Computed values

Within GGA-PBE, a (001)-oriented surface of hessite (Ag₂Te) (3.9 Å thick film) is found to have a work function Φ of 4.06 eV.
Within r²SCAN, a (001) film of MnTe2 (about 8 Å thick) is found to have a work function Φ of 5.12 eV.
Within rSCAN, a (001)-oriented C49 Si₂Ti surface in Cmcm, #63 (8.9 Å thick film) is found to have a work function Φ of 4.64 eV. As measured, Si2Ti (Fddd) has a work function of 3.95 eV.
A niobium dopant on a titanium site in a sheet of S₈SnTi₃ (substituted fraction x = 1/9) was studied in r²SCAN+rVV10, where its work function Φ equals 5.84 eV.